Calculations on LiZrAsO5 in C2/c with HSE06 yield a computed band-gap energy of 5.71 eV.